Calculated properties

Al2TaNbO8 (Cm) by PBEsol → ρ 5.306 g/cm³, mean NN distance 1.837 Å, cell parameter a 15.97 Å, lattice constant b 3.612 Å, c-axis lattice parameter 4.945 Å, lattice angle β of the conventional cell 90.03 degrees
HfZr3P4I4 (P3m1) by PBE+D3(BJ) → ρ 5.706 g/cm³, mean NN distance 2.683 Å, cell parameter a 7.641 Å, c-axis lattice parameter 6.237 Å, mean interatomic distance between zirconium and its 3 nearest neighbouring atoms 2.530 Å, mean interatomic distance between hafnium and its 3 nearest neighbouring atoms 2.517 Å
Ba2SrSn3O9 (P-3m1) by PBE → ρ 6.686 g/cm³, mean NN distance 2.241 Å, cell parameter a 5.869 Å, c-axis lattice parameter 7.181 Å, mean interatomic distance between barium and its 12 nearest neighbouring atoms 2.943 Å, mean interatomic distance between strontium and its 12 nearest neighbouring atoms 2.915 Å
AlGa3Sb4 (P3m1) by PBE → ρ 5.009 g/cm³, mean NN distance 2.688 Å, cell parameter a 4.382 Å, c-axis lattice parameter 14.42 Å, mean interatomic distance between aluminum and its 4 nearest neighbouring atoms 2.690 Å, mean interatomic distance between gallium and its 4 nearest neighbouring atoms 2.690 Å